* rock-salt AsIn, S atom occupying an As lattice site, 1-in-16 replacement: LDA substitution energy -1.37 eV
* perovskite O3ScV (001) surface, d_slab = 7.5 Å: r2SCAN+rVV10 ionization potential 4.17 eV
* tetragonal AgAl (I4mm), neutral Ag vacancy defect (site 2 of 4), supercell size: 24 atoms, chemical potential limit: Al-rich: mBEEF (remark: doubtful: it includes the strain energy of another functional's geometry) formation energy 0.61 eV
* trigonal CoIn8 (P31m), Pb atom occupying an In lattice site (next to 9 In), 1-in-24 replacement: GGA-PBEsol density of states within about 0.4 eV of the Fermi level 0.477 states/eV per atom
* trigonal Ag2Ca3P4Zn2 (P-3m1), Na atom occupying a Ca lattice site (next to 3 Ag, 6 P and 3 Zn), 1-in-9 replacement: r²SCAN lattice constant a 4.185 Å, lattice constant c 14.66 Å, mean distance from the doped site to its 12 nearest neighbours 3.164 Å, change in volume per atom -0.264 %
* rhombohedral CScSeY (R3m): GGA-PBEsol lowest optical phonon at the zone centre (negative if imaginary) 137.5 cm⁻¹
* monoclinic Al5GaS6 (Cm): PBEsol+D3(BJ) (remark: doubtful: it includes the strain energy of another functional's geometry) formation energy -0.85 eV per atom
* rhombohedral AlCrIn2O6 (R3): SevenNet-l3i5 (machine-learned potential) volume 11.1 Å³ per atom